compound & symmetry & system & functional & remark & result \\
\hline
ZrFe$_6$Si$_5$Ge & P$\bar{6}$m2 & - & MACE-MPA-0 (machine-learned potential) & not the ground state & transverse acoustic velocity v$_T$ in polycrystalline form 3.949 km s⁻¹; elastic Debye temperature θ$_D$ 561.2 K \\
ferroelectric LiTaO$_3$ & - & (11$\bar{2}$0)-oriented surface, 5.2 Å film & GGA-PBE & - & conduction band minimum below the vacuum level 2.45 eV \\